DFT (r2SCAN) predicts that As2NaO7Sc (No. 5) (spin-unpolarized) has a heat of formation of -2.12 eV/atom. DFT (r2SCAN) gives BaO3SbSe (No. 148) a heat of formation of -1.92 eV/atom. DFT (r2SCAN) predicts that MoO6RbV (No. 9) has a heat of formation of -2.34 eV/atom. DFT (r2SCAN) gives La2O6PtZn (No. 14) a heat of formation of -2.46 eV/atom.